Computed values

When Fr2WOCl5 (space group I4mm) is calculated with PBEsol, the single-crystal elastic constant C33 is 19.26 GPa, the single-crystal elastic constant C44 is 7.07 GPa, the isotropic Poisson ratio (VRH) is 0.283, the longitudinal sound velocity v_l (polycrystalline) is 1.927 km s⁻¹, the v_t (polycrystal) is 1.060 km s⁻¹ and the elastic Debye temperature θ_D is 113.2 K.
We ran PBEsol on La4Ag3Sn (space group I4/mmm) and found that its single-crystal elastic constant C33 is 59.05 GPa, its single-crystal elastic constant C44 is 24.97 GPa, its isotropic Poisson ratio (VRH) is 0.394, its longitudinal sound velocity v_l (polycrystalline) is 3.135 km s⁻¹, its v_t (polycrystal) is 1.312 km s⁻¹ and its elastic Debye temperature θ_D is 146.7 K.
When Co₂WTi₃ (space group P4/mmm) is calculated with PBEsol, the single-crystal elastic constant C33 is 312.6 GPa, the single-crystal elastic constant C44 is 60.92 GPa, the isotropic Poisson ratio (VRH) is 0.364, the longitudinal sound velocity v_l (polycrystalline) is 5.506 km s⁻¹, the v_t (polycrystal) is 2.549 km s⁻¹ and the elastic Debye temperature θ_D is 357.6 K.
When Ga₂ZrHf (space group I4₁md) is calculated with r2SCAN, the single-crystal elastic constant C33 is 287.2 GPa, the single-crystal elastic constant C44 is 70.89 GPa, the isotropic Poisson ratio (VRH) is 0.227, the longitudinal sound velocity v_l (polycrystalline) is 5.174 km s⁻¹, the v_t (polycrystal) is 3.076 km s⁻¹ and the elastic Debye temperature θ_D is 381.3 K.